Crystal & Space group & Functional & Result \\
\hline
Y3Pt2In3 & P-62m & r2SCAN & crystallographic density Dx 8.92 g/cm^3; formation energy with respect to competing phases 20 meV/atom; cohesive energy per atom 4.87 eV/atom; D(EF) 0.55 per eV per atom \\
Mg2Te3O8 & C2/c & r2SCAN & crystallographic density Dx 4.92 g/cm^3; formation energy with respect to competing phases -28 meV/atom; cohesive energy per atom 4.28 eV/atom \\
Ti3SbN & Cmcm & r2SCAN & crystallographic density Dx 6.25 g/cm^3; formation energy with respect to competing phases 13 meV/atom; cohesive energy per atom 5.39 eV/atom; D(EF) 0.76 per eV per atom \\
Mg7Pt2Au2 & I4/mmm & r2SCAN & crystallographic density Dx 8.20 g/cm^3; formation energy with respect to competing phases 64 meV/atom; cohesive energy per atom 3.34 eV/atom; D(EF) 0.28 per eV per atom \\
Cd2Ga2S5 & R3m & r2SCAN+rVV10 & crystallographic density Dx 4.45 g/cm^3; formation energy with respect to competing phases 198 meV/atom; cohesive energy per atom 3.31 eV/atom; D(EF) 0.08 per eV per atom \\
Tl2MnCl4 & I4/mmm & r2SCAN+rVV10 & crystallographic density Dx 5.24 g/cm^3; formation energy with respect to competing phases 16 meV/atom; cohesive energy per atom 3.34 eV/atom \\
Er2NBr2 & P-3m1 & r2SCAN+rVV10 & crystallographic density Dx 7.87 g/cm^3; formation energy with respect to competing phases -16 meV/atom; D(EF) 0.27 per eV per atom \\
CrVSe3 & R-3 & r2SCAN+rVV10 & crystallographic density Dx 5.71 g/cm^3; formation energy with respect to competing phases 57 meV/atom; cohesive energy per atom 4.23 eV/atom; D(EF) 0.08 per eV per atom \\